Calculated properties

Within r²SCAN shifted to the HSE06 gap, AgPtSbS3 [P212121] is found to have a refractive index at long wavelengths of 3.18, an electronic permittivity of 10.1, a refractive index at 589 nm of 4.08, a birefringence at long wavelengths of 0.360, a birefringence at 589 nm of 0.829 and an onset of direct absorption at 1 per μm of 1.81 eV. Pu3F8 [Pm-3m] was studied in r²SCAN+U, where its plasma frequency equals 0.58 eV, its rms Fermi velocity equals 0.54 ×10⁵ m/s, its resistivity times mean free path equals 82.3 ×10⁻¹⁶ Ω m² and its spin polarisation of current equals 100 %. Within r²SCAN+rVV10, Cr2GeVTe6 [R3] is found to have a site moments (V) of 2.00 μB. Within DFT-r2SCAN, K2LiAlP2 [Ibam] is found to have an elastic constant (C11) of 70.7 GPa, an elastic constant (C12) of 18.9 GPa, an elastic constant (C13) of 7.8 GPa, an elastic constant (C22) of 45.3 GPa, an elastic constant (C23) of 17.3 GPa and an elastic constant (C33) of 82.6 GPa. Within r²SCAN shifted to the HSE06 gap, tetragonal Ba2YCu3O6 is found to have a refractive index at long wavelengths of 2.18, an electronic permittivity of 4.77, a refractive index at 589 nm of 2.31, a birefringence at long wavelengths of 0.327, a birefringence at 589 nm of 0.436 and an onset of direct absorption at 1 per μm of 2.96 eV. C13H10CuN2O4 [P2_1] was studied in r²SCAN+rVV10, where its mean Bader charge (N) equals -1.31 e, its mean Bader charge (H) equals 0.07 e, its mean Bader charge (Cu) equals 1.24 e, its mean Bader charge (C) equals 0.42 e and its mean Bader charge (O) equals -1.22 e. Within DFT-r2SCAN, Ta2CrSi6 [C222] is found to have a bulk modulus of 179 GPa. Within DFT-r2SCAN, Y3Mg4S8 [C2/m] is found to have a resistivity times mean free path along worst axis of 99.0 ×10⁻¹⁶ Ω m².